Computed values

We ran WC on a neutral vacant Mo site (VMo) (site 1 of 3) in MoW (space group Amm2) (36-atom host supercell) (remark: doubtful) and found that its density of states within about 0.4 eV of the Fermi level is 0.558 states/eV per atom. When InAg<sub>2</sub>Mg<sub>8</sub> (space group Imm2) is calculated with DFT (LDA), the calculated band gap is 0.00 eV. We ran HSE03 on Cu incorporated on the Ni sublattice (CuNi) in ZnNiIrNb (space group I-4m2) (site fraction 1/8) (remark: doubtful: the average over energy may be far from the value at the Fermi level itself, and can even change the other way) and found that its density of states within about 0.4 eV of the Fermi level is 0.312 states/eV per atom. We ran WC on NiCu2 (space group P-3m1) and found that its density of states within about 0.2 eV of the Fermi level is 0.593 states/eV per atom and its mean Fermi velocity is 4.770 10⁵ m/s. When a (110)-oriented surface of In<sub>2</sub>Ge (space group Fm-3m) (11.9 Å thick film) is calculated with DFT (r2SCAN), the density of states within about 0.2 eV of the Fermi level is 0.513 states/eV per atom. We ran DFT (PBEsol) on a (001) slab of AgCsCl<sub>2</sub> (ca. 11 Å thick, outermost silver exchanged for sodium) and found that its mean distance to the nearest neighbour is 2.774 Å, its height between the outermost atoms is 9.486 Å and its distance from a replaced site to the nearest atom of the rest of the film is 2.605 Å. We ran r2SCAN+rVV10 on an isolated sheet of Hf<sub>3</sub>S<sub>2</sub>SeTe<sub>3</sub> (space group P31m) (1L) and found that its calculated band gap is 0.24 eV. We ran hybrid DFT (HSE06) on a neutral Sr interstitial in Sr2V2O7 (space group P-1) (44-atom cell) and found that its calculated widest gap near the Fermi level is 2.196 eV, its calculated gap between filled and empty levels is 2.196 eV, its net spin moment of the cell is 2 μB and its largest spin moment on one atom is 0.769 μB. When Al<sub>7</sub>Ga<sub>6</sub>Sr<sub>2</sub>Si (space group Immm) (dopants on nearby sites) is calculated with hybrid DFT (HSE06) (remark: doubtful: it includes the strain energy of another functional's geometry), the interaction energy of the pair (negative for attraction) is 0.233 eV. We ran DFT (PBEsol) on the (001) surface of FePt2 (space group I4/mmm) (5.7 Å film) and found that its work function is 5.31 eV. We ran DFT (PBEsol) on a neutral O interstitial (O<sub>i</sub>) in Al<sub>3</sub>PtTi<sub>2</sub> (space group Imma) (24-atom host supercell) and found that its density of states within about 0.4 eV of the Fermi level is 0.646 states/eV per atom. When a neutral Cu antisite on the Al site (CuAl) (14-fold site) in Al<sub>3</sub>CuRh<sub>4</sub> (space group Pmmm) (32-atom host supercell) is calculated with DFT (PBEsol), the density of states within about 0.4 eV of the Fermi level is 0.483 states/eV per atom. We ran DFT (LDA) on Pt<sub>2</sub>ZrSe<sub>5</sub>Te (space group Cm) and found that its calculated smallest direct gap is 0.536 eV. We ran DFT (r2SCAN) on NiPdAuZn (space group Pmmm) and found that its volume is 14.0 Å³/atom. We ran r2SCAN+SOC on Al incorporated on the Ta sublattice (AlTa) in PdTa (space group P4/nmm) (site fraction 1/16) and found that its substitution energy is -0.75 eV. When Rh incorporated on the Si sublattice (RhSi) (next to 4 Hf and 4 Si) in HfSi<sub>2</sub> (space group C2/c) (site fraction 1/20) is calculated with GAM (remark: doubtful: it relaxed to a cell whose proportions differ from the given one's by over 8%), the density of states within about 0.4 eV of the Fermi level is 0.287 states/eV per atom.